crystal  case  theory  remark  ΔE relative to the polar Pca2_1 phase [meV per formula unit]
tetragonal (P42/nmc) ZrO2 with Ba on 3.12% of the cation sites and compensating vacancies on 1.56% of the O sites  stress-free, one quasi-random Zr31BaO63 cell  PBEsol  the same calculation in r2SCAN+rVV10 missed its lab check  25.3